Computed values

| Crystal | Symmetry | Method | Result |
|---|---|---|---|
| FeGa2Cl6 | C2/c, No. 15 | r2SCAN+U+rVV10 | Fe 3d orbital occupancy per atom 6.2; occupied Fe 3d band center relative to the valence band maximum -3.43 eV; Ga 4s orbital occupancy per atom 0.9; occupied Ga 4s band center relative to the valence band maximum -6.72 eV; Ga 4p orbital occupancy per atom 1.5; Cl 3p orbital occupancy per atom 5.4 |
| AuCr4S8 | F-43m, No. 216 | r2SCAN | Au 5d orbital occupancy per atom 9.3; DOS-weighted average of E − E_F over occupied Au 5d states -4.10 eV; Cr 3d orbital occupancy per atom 4.7; DOS-weighted average of E − E_F over occupied Cr 3d states -2.24 eV; S 3p orbital occupancy per atom 4.5; DOS-weighted average of E − E_F over occupied S 3p states -3.04 eV |